## half-Heusler YNiSb, (001) plane strained biaxially by -3.6%
LDA results
energy difference ΔE with respect to the unstrained lattice: 44.79 meV per atom
mean biaxial stress (tension positive): -10.70 GPa

## RbPbTlBr6 [#149], (11-20) plane strained biaxially by -0.75%
r2SCAN+rVV10 results
energy difference ΔE with respect to the unstrained lattice: 0.127 meV per atom
mean biaxial stress (tension positive): -0.071 GPa

## RbK5P2 [#156], (0001) plane strained biaxially by +1.5%
Hartree-Fock results
energy difference ΔE with respect to the unstrained lattice: 1.862 meV per atom
mean biaxial stress (tension positive): 0.486 GPa

## AlBAs2 [#160], (0001) plane strained biaxially by -1%
TPSS results
energy difference ΔE with respect to the unstrained lattice: 2.204 meV per atom
mean biaxial stress (tension positive): -1.910 GPa

## MgSbSe2I [C2/m], +1.6% uniaxial strain along [100], other dimensions held
MACE-MPA-0 (machine-learned potential) results
energy difference ΔE with respect to the unstrained lattice: 0.756 meV per atom
σ_uniaxial (tensile > 0): 0.508 GPa

## SnGeSi [#12], under biaxial strain of -2.4% in the (100) plane, other dimensions fixed
GFN1-xTB (tight binding) results
energy difference ΔE with respect to the unstrained lattice: 15.73 meV per atom
mean biaxial stress (tension positive): -4.212 GPa

## CdZnSeTe [#160], (10-10) plane strained biaxially by +0.8%
LDA results
energy difference ΔE with respect to the unstrained lattice: 0.882 meV per atom
mean biaxial stress (tension positive): 0.642 GPa

## LiZrCu4 [#216], under +3% shear between [110] and [001]
PET-MAD-S 1.6 (machine-learned potential) results
energy difference ΔE with respect to the unstrained lattice: 2.425 meV per atom
τ: 1.919 GPa

## Ga2Se3 [I41md], -1.2% biaxial strain in the (001) plane
PBEsol+D3(BJ) results
energy difference ΔE with respect to the unstrained lattice: 2.127 meV per atom
mean biaxial stress (tension positive): -1.040 GPa

## Ba3Lu4O9 [R3], -2.4% biaxial strain in the (10-10) plane
MACE-MPA-0 (machine-learned potential) results
energy difference ΔE with respect to the unstrained lattice: 12.80 meV per atom
mean biaxial stress (tension positive): -5.340 GPa

## GaAl2N2P [P3m1], -2.25% uniaxial strain along [11-20]
SevenNet-l3i5 (machine-learned potential) results
energy difference ΔE with respect to the unstrained lattice: 2.411 meV per atom
σ_uniaxial (tensile > 0): -2.551 GPa

## Ba2Ag5LaSe5S [#8], (010) plane strained biaxially by -0.5%
PET-OMat-S (machine-learned potential) results
energy difference ΔE with respect to the unstrained lattice: 0.334 meV per atom
mean biaxial stress (tension positive): -0.402 GPa

## Mg3Pt2Au [P4/mmm], -0.75% biaxial strain in the (110) plane
PET-OMAD-S (machine-learned potential) results
energy difference ΔE with respect to the unstrained lattice: 1.019 meV per atom
mean biaxial stress (tension positive): -1.379 GPa

## β-GaS [P63/mmc], +1.2% shear strain between [1-100] and [0001]
rVV10 results
energy difference ΔE with respect to the unstrained lattice: 0.108 meV per atom
τ: 0.130 GPa

## Mg2PN3 [#36], (100) plane strained biaxially by -2%
GGA-PBEsol results
energy difference ΔE with respect to the unstrained lattice: 7.716 meV per atom
mean biaxial stress (tension positive): -5.560 GPa

## CuBC4N4 [#215], uniaxially strained by -4.5% along [001]
GGA-PBEsol results
energy difference ΔE with respect to the unstrained lattice: 1.366 meV per atom
σ_uniaxial (tensile > 0): -0.593 GPa

## CdI2-type HfSe2, under +4.5% shear between [1-100] and [0001]
LDA results
energy difference ΔE with respect to the unstrained lattice: 2.247 meV per atom
τ: 0.644 GPa

## InGaSSe2 [#9], under biaxial strain of -1.5% in the (010) plane, other dimensions fixed
r²SCAN results
energy difference ΔE with respect to the unstrained lattice: 2.867 meV per atom
mean biaxial stress (tension positive): -1.201 GPa

## CsIrTe2 [#166], uniaxially strained by +2.25% along [0001], zero transverse strain
GGA-PBEsol results
energy difference ΔE with respect to the unstrained lattice: 2.585 meV per atom
σ_uniaxial (tensile > 0): 1.207 GPa

## rhombohedral perovskite BiAlO3, under +2.25% shear between [1-100] and [11-20]
r²SCAN results
energy difference ΔE with respect to the unstrained lattice: 1.757 meV per atom
τ: 2.251 GPa

## InAlSb2 [P3m1], +1.5% biaxial strain in the (11-20) plane
GGA-PBEsol results
energy difference ΔE with respect to the unstrained lattice: 4.005 meV per atom
mean biaxial stress (tension positive): 1.398 GPa

## CuGaSeTe [#24], under biaxial strain of +2.4% in the (100) plane, other dimensions fixed
r2SCAN+rVV10+SOC results
energy difference ΔE with respect to the unstrained lattice: 11.42 meV per atom
mean biaxial stress (tension positive): 2.983 GPa

## TiSnS4 [#156], under biaxial strain of -3% in the (0001) plane, other dimensions fixed
rVV10 results
energy difference ΔE with respect to the unstrained lattice: 21.03 meV per atom
mean biaxial stress (tension positive): -5.487 GPa

## MgAl2O4 spinel [Fd-3m], +1% uniaxial strain along [110]
MACE-MPA-0 (machine-learned potential) results
energy difference ΔE with respect to the unstrained lattice: 0.776 meV per atom
σ_uniaxial (tensile > 0): 2.546 GPa

## Pb2TiNbO6 [#123], (001) plane strained biaxially by +2%
CHGNet 0.3.0 (machine-learned potential) results
energy difference ΔE with respect to the unstrained lattice: 9.177 meV per atom
mean biaxial stress (tension positive): 5.523 GPa

## CdAl4P4Te [R3m], -1% uniaxial strain along [11-20]
r²SCAN results
energy difference ΔE with respect to the unstrained lattice: 0.803 meV per atom
σ_uniaxial (tensile > 0): -1.136 GPa

## 4H-ZnS, uniaxially strained by +0.8% along [0001]
PET-OMAD-S (machine-learned potential) results
energy difference ΔE with respect to the unstrained lattice: 0.461 meV per atom
σ_uniaxial (tensile > 0): 0.971 GPa

## cubic double perovskite Sr2AlNbO6, (001) plane strained biaxially by -1%
MACE-MPA-0 (machine-learned potential) results
energy difference ΔE with respect to the unstrained lattice: 2.390 meV per atom
mean biaxial stress (tension positive): -3.206 GPa

## VPd2Au [#123], uniaxially strained by -1.5% along [100]
GGA-PBEsol results
remark: doubtful
energy difference ΔE with respect to the unstrained lattice: 2.746 meV per atom

## ZnO [#216], uniaxially strained by +4.5% along [001]
PET-OMat-S (machine-learned potential) results
energy difference ΔE with respect to the unstrained lattice: 5.425 meV per atom
σ_uniaxial (tensile > 0): 3.337 GPa

## orthorhombic MgSiN2, under biaxial strain of +2.25% in the (100) plane, other dimensions fixed
GGA-PBEsol results
energy difference ΔE with respect to the unstrained lattice: 13.71 meV per atom
mean biaxial stress (tension positive): 8.757 GPa

## Mg2HfO4 [#12], (100) plane strained biaxially by -0.75%
r²SCAN results
energy difference ΔE with respect to the unstrained lattice: 1.199 meV per atom
mean biaxial stress (tension positive): -2.017 GPa